| Compound | Case | Theory | Remark | Electronic energy of reaction [eV] | Gibbs reaction energy at 200 °C, all gases at 1 bar each [eV] | Gibbs reaction energy at 300 °C, all gases at 1 bar each [eV] | Gibbs reaction energy at 400 °C, all gases at 1 bar each [eV] |
|---|---|---|---|---|---|---|---|
| process that consumes Ir(CH2CHCH2)3(g) and 18 H2O(g) and evolves 9 CO2(g) and 51/2 H2(g) per atom of solid iridium deposited | - | RPBE//rev-vdW-DF2 | this method missed its lab check, putting depositions too far uphill | 6.42 | -5.95 | -7.60 | -9.31 |
| reaction Rh(acac)(CO)2(g) + 3 NH3(g) → Rh(s) + 3 HCN(g) + 4 CO(g) + 13/2 H2(g) | acac: acetylacetonate | RPBE//rev-vdW-DF2 | this method missed its lab check, putting depositions too far uphill | 10.07 | 2.14 | 0.85 | -0.46 |
| reaction Ru(MeCp)2(g) + 31/2 O2(g) → Ru(s) + 12 CO2(g) + 7 H2O(g) | - | RPBE//rev-vdW-DF2 | this method missed its lab check, putting depositions too far uphill | -63.28 | -64.27 | -64.56 | -64.87 |
| reaction Mo((CH3)3CN)2(N(CH3)2)2(g) + 9 CH3CH2OH(g) → Mo(s) + 9 CH3CHO(g) + 2 N2(g) + 12 CH4(g) | - | RPBE//rev-vdW-DF2 | this method missed its lab check, putting depositions too far uphill | -2.81 | -13.50 | -15.38 | -17.25 |